Simulation summary

YScSe$_{3}$ in C2, #5
functional: r2SCAN + SOC
valence split off energy: 0.43 eV
valence spin splitting: 0.00 meV
valence spin splitting coefficient α: 0.11 eV Å
conduction spin splitting: 0.00 meV

ordered LiIn$_{0.5}$Al$_{0.5}$Te$_{2}$ in I$\bar{4}$, #82
functional: r2SCAN + SOC
valence split off energy: 0.83 eV
valence spin splitting: 0.00 meV
valence spin splitting coefficient α: 0.12 eV Å
conduction spin splitting: 0.00 meV
conduction spin splitting coefficient α: 0.13 eV Å

Ba$_{2}$CdAsP in Cmc2$_{1}$, #36
functional: r2SCAN + SOC
valence split off energy: 0.095 eV
valence spin splitting: 0.00 meV
valence spin splitting coefficient α: 0.07 eV Å
conduction spin splitting: 0.00 meV

ordered Mg$_{0.25}$Hg$_{0.5}$Cd$_{0.25}$Se in I$\bar{4}$2m, #121
functional: r2SCAN + SOC
valence split off energy: 0.30 eV
valence spin splitting: 4 meV
valence spin splitting coefficient α: 0.33 eV Å
conduction spin splitting: 0.00 meV
conduction spin splitting coefficient α: 0.16 eV Å

KAlBr$_{6}$ in P1, #1
functional: r2SCAN + SOC
valence split off energy: 0.23 eV
valence spin splitting: 76 meV
valence spin splitting coefficient α: 0.31 eV Å
conduction spin splitting: 4 meV

stannite Cu$_{2}$CdGeSe$_{4}$ in I$\bar{4}$2m, #121
functional: r2SCAN + SOC
valence split off energy: 0.13 eV
valence spin splitting: 1 meV
valence spin splitting coefficient α: 0.18 eV Å
conduction spin splitting: 2 meV
conduction spin splitting coefficient α: 0.53 eV Å

Ra$_{2}$SrSe$_{3}$ in P$\bar{3}$m1, #164
functional: r2SCAN + SOC
valence split off energy: 0.47 eV
valence spin splitting: 0.00 meV
valence spin splitting coefficient α: 0.00 eV Å
conduction spin splitting: 0.00 meV
conduction spin splitting coefficient α: 0.00 eV Å

(NH4)2NaAlF6 in Fm-3m
functional: r2SCAN + SOC
valence split off energy: 0.032 eV
valence spin splitting: 0.00 meV
valence spin splitting coefficient α: 0.00 eV Å
conduction spin splitting: 0.00 meV
conduction spin splitting coefficient α: 0.00 eV Å

half-Heusler ScPdSb
functional: r2SCAN + SOC
valence split off energy: 0.21 eV
valence spin splitting: 0.00 meV
conduction spin splitting: 4 meV
conduction spin splitting coefficient α: 0.17 eV Å

LuN in Fm$\bar{3}$m, #225
functional: r2SCAN + SOC
valence split off energy: 0.002 eV
valence spin splitting: 0.00 meV
valence spin splitting coefficient α: 0.00 eV Å
conduction spin splitting: 0.00 meV
conduction spin splitting coefficient α: 0.00 eV Å

Li$_{3}$YS$_{3}$ in R$\bar{3}$, #148
functional: r2SCAN + SOC
valence split off energy: 0.095 eV
valence spin splitting: 0.00 meV
valence spin splitting coefficient α: 0.00 eV Å
conduction spin splitting: 0.00 meV
conduction spin splitting coefficient α: 0.00 eV Å

HgZn$_{2}$Te$_{3}$ in Cc, #9
functional: r2SCAN + SOC
valence split off energy: 0.83 eV
valence spin splitting: 0.00 meV
conduction spin splitting: 0.00 meV
conduction spin splitting coefficient α: 0.07 eV Å

Rb2LiLaCl6 in Fm-3m
functional: r2SCAN + SOC
valence split off energy: 0.064 eV
valence spin splitting: 0.00 meV
valence spin splitting coefficient α: 0.00 eV Å
conduction spin splitting: 0.00 meV
conduction spin splitting coefficient α: 0.00 eV Å

Mg$_{6}$Bi$_{2}$AsN in Fm$\bar{3}$m, #225
functional: r2SCAN + SOC
valence split off energy: 1.38 eV
valence spin splitting: 0.00 meV
valence spin splitting coefficient α: 0.00 eV Å
conduction spin splitting: 0.00 meV
conduction spin splitting coefficient α: 0.00 eV Å

Li2ZnSnSe4 in Pc
functional: r2SCAN + SOC
valence split off energy: 0.38 eV
valence spin splitting: 0.00 meV
valence spin splitting coefficient α: 0.12 eV Å
conduction spin splitting: 0.00 meV

Y$_{2}$Se$_{3}$ in C2/m, #12
functional: r2SCAN + SOC
valence split off energy: 0.42 eV
valence spin splitting: 0.00 meV
valence spin splitting coefficient α: 0.00 eV Å
conduction spin splitting: 0.00 meV
conduction spin splitting coefficient α: 0.00 eV Å